Computed values

Within r2SCAN+rVV10, C10H24BrN2NaO5 (C2) is found to have an electrons per atom (filled shells, H 1s) of 0.6, a band centre from the valence band top (filled shells, H 1s) of -5.27 eV, an electrons per atom (filled shells, Br 4p) of 5.7 and a band centre from the valence band top (filled shells, Br 4p) of -0.10 eV.
Ba8Sb5H (I-4) was studied in r2SCAN+rVV10, where its electrons per atom (filled shells, H 1s) equals 1.6 and its band centre from the valence band top (filled shells, H 1s) equals -2.52 eV.
Within r2SCAN meta-GGA, hexagonal Ba₂PdCuP₂ (P6̄m2) is found to have an electrons per atom (filled shells, P 3p) of 4.5 and a band centre from the Fermi level (filled shells, P 3p) of -2.45 eV.
monoclinic Fe₃Ni₆Zn (P2₁/m) was studied in r2SCAN meta-GGA, where its electrons per atom (filled shells, Fe 3d) equals 6.7, its band centre from the Fermi level (filled shells, Fe 3d) equals -3.20 eV, its electrons per atom (filled shells, Ni 3d) equals 8.9, its band centre from the Fermi level (filled shells, Ni 3d) equals -2.23 eV, its electrons per atom (filled shells, Zn 3d) equals 10 and its band centre from the Fermi level (filled shells, Zn 3d) equals -7.48 eV.
CsRb2KV2O7 (C2/m) was studied in r2SCAN meta-GGA, where its electrons per atom (filled shells, V 3d) equals 3.0, its band centre from the valence band top (filled shells, V 3d) equals -2.58 eV, its electrons per atom (filled shells, O 2p) equals 4.9 and its band centre from the valence band top (filled shells, O 2p) equals -1.54 eV.
tetragonal HfTaNb₂ (P4/mmm) was studied in r2SCAN meta-GGA, where its electrons per atom (filled shells, Hf 5d) equals 2.9, its band centre from the Fermi level (filled shells, Hf 5d) equals -1.49 eV, its electrons per atom (filled shells, Ta 5d) equals 4.0, its band centre from the Fermi level (filled shells, Ta 5d) equals -1.73 eV, its electrons per atom (filled shells, Nb 4d) equals 4.3 and its band centre from the Fermi level (filled shells, Nb 4d) equals -1.64 eV.
Within r2SCAN meta-GGA, cubic Ta₂NbMo (Fm3̄m) is found to have an electrons per atom (filled shells, Ta 5d) of 3.9, a band centre from the Fermi level (filled shells, Ta 5d) of -1.82 eV, an electrons per atom (filled shells, Nb 4d) of 4.3, a band centre from the Fermi level (filled shells, Nb 4d) of -1.77 eV, an electrons per atom (filled shells, Mo 4d) of 5.3 and a band centre from the Fermi level (filled shells, Mo 4d) of -1.91 eV.
orthorhombic K₄SrSi₃O₉ (Ama2) was studied in r2SCAN meta-GGA, where its electrons per atom (filled shells, K 3p) equals 6.0, its band centre from the valence band top (filled shells, K 3p) equals -11.78 eV, its electrons per atom (filled shells, Si 3p) equals 0.9, its band centre from the valence band top (filled shells, Si 3p) equals -3.85 eV, its electrons per atom (filled shells, O 2p) equals 5.2 and its band centre from the valence band top (filled shells, O 2p) equals -2.01 eV.
Within r2SCAN+rVV10, triclinic C₁₁H₁₁Br₂NO₅ (P1̄) is found to have an electrons per atom (filled shells, C 2p) of 2.5, a band centre from the valence band top (filled shells, C 2p) of -5.82 eV, an electrons per atom (filled shells, H 1s) of 0.6, a band centre from the valence band top (filled shells, H 1s) of -5.84 eV, an electrons per atom (filled shells, O 2p) of 4.3 and a band centre from the valence band top (filled shells, O 2p) of -4.63 eV.
Within r2SCAN meta-GGA, monoclinic Li₃Y₂PuS₆ (C2/m) is found to have an electrons per atom (filled shells, Y 4d) of 1.8, an electrons per atom (filled shells, Pu 6d) of 2.1, an electrons per atom (filled shells, Pu 5f) of 5.3, a band centre from the valence band top (filled shells, Pu 5f) of -0.61 eV, an electrons per atom (filled shells, S 3p) of 4.8 and a band centre from the valence band top (filled shells, S 3p) of -2.94 eV.
Within r2SCAN+rVV10, tetragonal Cs₂GeCl₄ (I4/mmm) is found to have an electrons per atom (filled shells, Cs 5p) of 6.0, a band centre from the valence band top (filled shells, Cs 5p) of -8.26 eV, an electrons per atom (filled shells, Ge 4s) of 1.9, a band centre from the valence band top (filled shells, Ge 4s) of -6.69 eV, an electrons per atom (filled shells, Ge 4p) of 1.6 and an electrons per atom (filled shells, Cl 3p) of 5.6.
Within r2SCAN+rVV10, monoclinic C₁₂H₁₄CuN₄O₅ (C2) is found to have an electrons per atom (filled shells, N 2p) of 3.9, a band centre from the valence band top (filled shells, N 2p) of -5.15 eV, an electrons per atom (filled shells, H 1s) of 0.6 and a band centre from the valence band top (filled shells, H 1s) of -6.76 eV.
monoclinic Ti₈NiSn₂ (Cm) was studied in r2SCAN meta-GGA, where its electrons per atom (filled shells, Ti 3d) equals 2.9, its band centre from the Fermi level (filled shells, Ti 3d) equals -1.32 eV, its electrons per atom (filled shells, Ni 3d) equals 8.8, its band centre from the Fermi level (filled shells, Ni 3d) equals -2.28 eV, its electrons per atom (filled shells, Sn 5s) equals 1.4 and its band centre from the Fermi level (filled shells, Sn 5s) equals -8.24 eV.
Within r2SCAN meta-GGA, HfNbSn (I4mm) is found to have an electrons per atom (filled shells, Hf 5d) of 3.0, a band centre from the Fermi level (filled shells, Hf 5d) of -1.97 eV, an electrons per atom (filled shells, Nb 4d) of 4.4, a band centre from the Fermi level (filled shells, Nb 4d) of -1.70 eV, an electrons per atom (filled shells, Sn 5s) of 1.2 and a band centre from the Fermi level (filled shells, Sn 5s) of -8.19 eV.
Within r2SCAN meta-GGA, orthorhombic La₃Rh₄Ge₄ (Immm) is found to have an electrons per atom (filled shells, Ge 4s) of 1.3, a band centre from the Fermi level (filled shells, Ge 4s) of -9.02 eV, an electrons per atom (filled shells, Ge 4p) of 2.8 and a band centre from the Fermi level (filled shells, Ge 4p) of -3.07 eV.
rhombohedral Hf₃Cu₂Zn₇ (R3̄m) was studied in r2SCAN meta-GGA, where its electrons per atom (filled shells, Hf 5d) equals 3.6, its band centre from the Fermi level (filled shells, Hf 5d) equals -1.90 eV, its electrons per atom (filled shells, Cu 3d) equals 9.8, its band centre from the Fermi level (filled shells, Cu 3d) equals -3.37 eV, its electrons per atom (filled shells, Zn 3d) equals 9.9 and its band centre from the Fermi level (filled shells, Zn 3d) equals -7.53 eV.